Computed values

Q: What does r²SCAN give for orthorhombic CoPd2Ni3 [Amm2, orthorhombic]?
A: The magnetic moment is 0.83 μB per atom.